Formula	Case	Theory	Remark	Result
slab model of the monoclinic Hf₀.₅Zr₀.₅O₂ (1̄01) surface (P21/c, free-standing, 8 cation layers)	lateral cell dimensions optimized, areas counted as cut, Hf and Zr on alternating atomic planes, nothing adsorbed	r2SCAN+rVV10	not checked against measurements	spacing between cation layers 1 and 2 (counted from the surface, mean of both faces) 1.713 Å; spacing between cation layers 2 and 3 (counted from the surface, mean of both faces) 1.867 Å; spacing between cation layers 3 and 4 (counted from the surface, mean of both faces) 2.000 Å; spacing between cation layers 4 and 5 (counted from the surface, mean of both faces) 1.892 Å
a free-standing (100) film of 6 cation layers cut from non-polar orthorhombic (Pbcn) ZrO2	indexed on a 5.0 × 5.6 × 5.2 Å cell, in-plane lattice relaxed, with areas as cut, bare	r2SCAN+rVV10	not checked against measurements; the Pbcn crystal isn't quite a minimum; the film left that phase as it relaxed, and what it became depends on the search	spacing between cation layers 1 and 2 (counted from the face with the higher vacuum level) 2.549 Å; spacing between cation layers 2 and 3 (counted from the face with the higher vacuum level) 2.715 Å; spacing between cation layers 3 and 4 (counted from the face with the higher vacuum level) 2.372 Å; spacing between cation layers 4 and 5 (counted from the face with the higher vacuum level) 2.725 Å; spacing between cation layers 5 and 6 (counted from the face with the higher vacuum level) 2.305 Å
slab model of the monoclinic HfO₂ (110) surface (P21/c, free-standing, 8 cation layers)	each surface carrying 3 added HF per 38 Å²	r2SCAN+rVV10	not checked against measurements	spacing between cation layers 1 and 2 (counted from the surface, mean of both faces) 1.567 Å; spacing between cation layers 2 and 3 (counted from the surface, mean of both faces) 2.057 Å; spacing between cation layers 3 and 4 (counted from the surface, mean of both faces) 1.540 Å; spacing between cation layers 4 and 5 (counted from the surface, mean of both faces) 2.079 Å